DFT results

We ran DFT-PBE on GeSi4 (space group R3m) and found that its hole mass (harmonic mean over directions) is 0.193 m_e.
When W2Mo2SeS7 (space group Cm) is calculated with PBE+D3(BJ), the hole mass (harmonic mean over directions) is 0.701 m_e.